First-principles data

We ran r²SCAN on Ni8 Sn1 Zn2 (C2/m) and found that its Sn 5p PDOS per atom integrated over occupied states is 3.1 and its centroid of the occupied Sn 5p PDOS (E_F = 0) is -4.59 eV. We ran r²SCAN on La2BiO5 (C2) and found that its K/μ is 2.68, its longitudinal speed of sound is 4.48 km s⁻¹, its transverse sound velocity is 2.24 km s⁻¹, its average acoustic velocity is 2.51 km s⁻¹, its Debye temperature is 291 K and its minimum lattice thermal conductivity κ_min is 0.76 W/mK.